Computed values

| Compound | Symmetry | Case | Method | Result |
|---|---|---|---|---|
| triclinic NbLaSe$_4$ | P$\bar{1}$ | - | r2SCAN+rVV10 | enthalpy of formation -1.5 eV atom⁻¹ |
| tetragonal Ga$_5$Mn$_2$Nb | P4/mmm | double counting: fixed, bands: r2scan, kelvin: 600 | r2SCAN+DMFT at 600 K with a fixed double counting, paramagnetic | gap in the paramagnetic DMFT spectral function 0.0 eV; maximum persistent local moment μ$_{loc}$ (one Cartesian component, paramagnetic DMFT) 3.26 μB; maximum DMFT instantaneous local moment √⟨m_z²⟩ 3.47 μB |
| tetragonal VBaC | P4$_2$/mmc | - | DFT-r2SCAN | enthalpy of formation 0.4 eV atom⁻¹ |
| hexagonal In$_2$TiGe | P6$_3$/mmc | - | DFT-r2SCAN | cell volume per atom 21 Å³/atom |
| trigonal SiB$_2$CS$_2$ | P3m1 | - | DFT-r2SCAN | enthalpy of formation -0.4 eV atom⁻¹ |
| orthorhombic Ta$_2$In$_2$O$_5$ | Cmcm | - | DFT-r2SCAN | cell volume per atom 18 Å³/atom |
| Ti18Ga22N9 | C2/m | no spin | DFT-r2SCAN | theoretical density 6.25 g/cm3; atomization energy per atom 4.82 eV atom⁻¹; D(E$_F$) 0.396 per eV per atom |
| monoclinic V$_3$O$_4$F | Cc | - | r2SCAN+U | enthalpy of formation -2.6 eV atom⁻¹ |
| V5O8 | Pbca | - | r2SCAN+U | B$_0$ 220 GPa |
| tetragonal TiRhCuO$_4$ | P4$_1$22 | - | r2SCAN+U | cell volume per atom 11 Å³/atom |
| monoclinic PtZr$_2$Sb$_4$ | P2$_1$/m | - | r2SCAN+rVV10 | cell volume per atom 23 Å³/atom |
| monoclinic RuMnSrO$_5$ | C2 | - | DFT-r2SCAN | enthalpy of formation -1.9 eV atom⁻¹ |
| monoclinic Tc$_3$La$_2$O$_9$ | C2/c | - | DFT-HSE06 | cell volume per atom 13 Å³/atom |
| tetragonal Ti$_3$B$_2$ | P4/mbm | - | DFT-r2SCAN | magnetic moment per atom 0.0 Bohr magnetons per atom |
| Ga3ZrO6 | C2/m | - | DFT-r2SCAN | enthalpy of formation -2.5 eV atom⁻¹ |
| triclinic N$_3$O$_{16}$Zr$_4$P$_2$HF$_{10}$ | P1 | - | HSEsol | enthalpy of formation -2.4 eV atom⁻¹ |